Computed values

ordered PbS0.5Se0.5 (No. 156); GGA-PBEsol; average volume per atom: 33.2 Å³/atom
La5Si3 (No. 193); GGA-PBEsol; enthalpy of formation: -0.55 eV atom⁻¹
magnesia (No. 223); PET-OMAD-S (machine-learned potential); compression modulus: 97 GPa; vs observed: MgO (phase not stated): bulk modulus = 165.6 GPa (100 K, isothermal)
AlIn2NSb2 (No. 119), -2% biaxial strain in the (001) plane; LAK; average volume per atom: 26.6 Å³/atom
Ru2KS6 (No. 227), at 8 GPa; CHGNet 0.3.0 (machine-learned potential); average volume per atom: 20.1 Å³/atom
PbSi3C4 (P-43m); r²SCAN (remark: doubtful: it includes the strain energy of another functional's geometry); enthalpy of formation: 0.23 eV atom⁻¹
CoRuBi2O6 (No. 123); LDA+U; magnetic moment: 0.41 μB/atom
PbSnO2 (No. 36), +3% biaxial strain in the (001) plane; rev-vdW-DF2; a-axis lattice constant: 4.938 Å; cell parameter along the b axis: 5.295 Å; c: 11.53 Å; ρ: 7.883 g/cm3; average distance from each atom to its closest neighbor: 2.165 Å; distance from lead to the closest atom in its first coordination shell: 2.291 Å
ordered PbZr0.5Ti0.5O3 (No. 123); GGA-PBE; average volume per atom: 13.6 Å³/atom
Fe2KCs5O5 (No. 8); PBE+U; enthalpy of formation: -1.43 eV atom⁻¹
ordered Ga0.5Al0.5P0.5Sb0.5 (No. 8); GGA-PBE; computed bandgap: 0.48 eV
InGaAsSb (R3m), +2% uniaxial strain along [0001]; GGA-PBEsol; average transverse strain: -0.520 %